First-principles data

compound; theory; minimum adsorbate–surface C–Si distance [Å]; minimum adsorbate–surface N–Si distance [Å]; minimum adsorbate–surface N–Ni distance [Å]; minimum adsorbate–surface Si–Ni distance [Å]; intramolecular C–C bond length of the adsorbed species [Å]; longest C-N bond length in the adsorbate [Å]
SiCl2N(C(CH3)(NCH(CH3)2))(CH(CH3)2) adsorbed on Ni/Si-terminated NiSi(010) (axes b < a < c); rev-vdW-DF2; 1.99; 1.77; 2.25; 2.22; 1.53; 1.57